Formula & Space group & Case & Method & Result \\
\hline
Ga$_{2}$AlBN$_{4}$ & Cm, No. 8 & at 4.5 GPa & rVV10 & mean atomic volume 11.6 A^3/atom \\
Sn$_{3}$GeSi$_{2}$N$_{8}$ & Pm, No. 6 & - & GLLB-SC & effective mass of electrons 0.27 m₀ \\